vacancy-ordered double perovskite Rb2SnBr6, at 2 gigapascals / HSE06@PBE / calculated band-gap energy 1.91 eV
ThP (Pm-3m) / DFT (PBEsol) / heat of formation -1.26 eV/atom; vs experiment: ThP (Fm-3m): formation enthalpy -361.3 kJ/mol (298 K, relative to white phosphorus)
hexagonal CsVBr3 (P6_3/mmc), ferromagnetic / PBE0 / calculated band-gap energy 3.80 eV
MnSnTi2O6 (R3) / DFT (PBEsol) / maximum local spin moment 4.378 μ_B
orthorhombic Cd2InP (Cmcm) / r2SCAN+rVV10 (remark: doubtful: it includes the strain energy of another functional's geometry) / heat of formation 0.08 eV/atom
rhombohedral Al2B3Sb5 (R3m) / PET-OMat-S (machine-learned potential) / elastic constant C44 30.22 GPa / ν_VRH 0.267 / Vickers hardness predicted by an empirical model 5.502 GPa / isotropic aggregate VP 4.754 km s⁻¹ / S-wave velocity of the polycrystalline material 2.679 km s⁻¹ / θD from elastic constants 313.2 K
monoclinic CuAsO2 (P2_1/m), at 4 gigapascals / DFT (PBE) / ρ 5.685 g/cm3 / avg. NN distance rNN 1.847 Å / minimum distance from Cu to any other atom 1.870 Å
SnGeSi2O8 (P2/m), +1.2% biaxial strain in the (001) plane / HSE06@PBE / calculated minimum direct band gap 3.842 eV
monoclinic CrVCN (Cm) / MACE-MPA-0 (machine-learned potential) (remark: not the ground state) / heat of formation -0.49 eV/atom
orthorhombic AlB5Sb6 (Amm2) / PBE+D2 (remark: doubtful: it includes the strain energy of another functional's geometry) / heat of formation 0.89 eV/atom
BaCa2Ti3O9 (Cmmm), +1% biaxial strain in the (100) plane / DFT (PBEsol) / a-axis lattice constant 5.483 Å / length of lattice vector b 16.65 Å / c-axis length 3.932 Å / ρ 4.674 g/cm3 / avg. NN distance rNN 2.093 Å / shortest Ti nearest-neighbour distance 1.927 Å
trigonal Ga2AlAs3 (P3m1), (0001) in-plane biaxial strain of -1.5% / PET-OMAD-S+D3(BJ) (machine-learned potential) / lowest ω_opt(Γ) (< 0 if imaginary) 48.29 cm^-1